Simulation summary

We ran r2SCAN on SrBiS2Cl (C2/m, monoclinic) and found that its lowest optical phonon at the zone centre (negative if imaginary) is 21.40 cm⁻¹, its mean electronic relative permittivity is 5.034 and its long-wavelength refractive index (mean over directions) is 2.244.
We ran r2SCAN+D3(BJ)-ATM on YHfTaO6 (P4_2nm, tetragonal) and found that its lowest optical phonon at the zone centre (negative if imaginary) is 69.65 cm⁻¹, its mean electronic relative permittivity is 4.422, its long-wavelength refractive index (mean over directions) is 2.103 and its birefringence (extraordinary less ordinary index) is 0.090.
When LaCuSb (P6_3/mmc, hexagonal) is calculated with PBEsol, the lowest optical phonon at the zone centre (negative if imaginary) is 48.39 cm⁻¹, the resistivity from phonons at 300 K (in the basal plane) is 74.90 μΩ cm, the resistivity from phonons at 300 K (along c) is 119.5 μΩ cm, the electron-phonon coupling constant λ is 0.712 and the electrons' mean free path at 300 K is 2.065 nm.
We ran r2SCAN on antiperovskite Ca3SnO (Pm-3m) (+2.25% biaxial strain in the (110) plane, other dimensions held) and found that its lowest optical phonon at the zone centre (negative if imaginary) is 88.94 cm⁻¹.